First-principles data

With HSE06-D3(BJ)//r2SCAN+rVV10, we obtain for the reaction O-H* + SiMe(OMe)3 → O-SiMe(OMe)2* + MeOH (first ligand exchange) on amorphous SiO<sub>2</sub> with a surface OH density of 4.1 nm⁻² (1.45 nm² supercell) (remark: r2SCAN+rVV10 missed its lab check on barriers; one patch of a glass that a learned potential made) an activation barrier (from the adsorbed state) of 1.35 eV, a transition-state energy (relative to the separated reactants) of 0.03 eV, a reverse barrier (from the adsorbed products) of 1.30 eV and an overall barrier (largest rise from any state to a later one, desorption included) of 1.35 eV.
Calculations on the reaction BuNH2 → C4H10N* + H* (by N-H scission, opening one of the surface's Si-N bonds; BuNH2 = butylamine) on NH<sub>2</sub>/NH-terminated amorphous Si<sub>3</sub>N<sub>4</sub> (4.3 NH<sub>2</sub>/nm², 4.3 NH/nm²) (1.16 nm² supercell) with ωB97M-V//r2SCAN+rVV10 (remark: r2SCAN+rVV10 missed its lab check on barriers; its edge-sharing tetrahedra may be unusually reactive; one patch of a glass that a learned potential made; the slab has a lower form) yield an activation barrier (from the adsorbed state) of 1.69 eV and a transition-state energy (relative to the separated reactants) of 0.77 eV.
Calculations on the reaction PH3(g) → PH2* + H* (dissociative adsorption; PH2 goes to the Ge rest atom and H to the Ge adatom) at an adatom and the nearest rest atom (bare Ge and bare Ge) on clean Ge(111)-(2×2) adatom reconstruction (1.66 nm² surface cell) with r2SCAN+rVV10 (remark: this method missed its lab check on barriers) yield an activation barrier (from the adsorbed state) of 0.28 eV, a transition-state energy (relative to the separated reactants) of 0.04 eV, a reverse barrier of 0.99 eV and an overall barrier (largest rise from any state to a later one) of 0.28 eV.
Calculations on the reaction GeH4(g) → GeH3* + H* (dissociative adsorption) at the two atoms of one dimer (bare Si and bare Si) on otherwise Cl-covered Si(001)-2×1 (2.36 nm² cell) with HSE06-D3(BJ)//r2SCAN+rVV10 (remark: r2SCAN+rVV10 missed its lab check on barriers) yield an activation barrier (from the adsorbed state) of 0.27 eV, a transition-state energy (relative to the separated reactants) of -0.45 eV and a reverse barrier of 2.18 eV.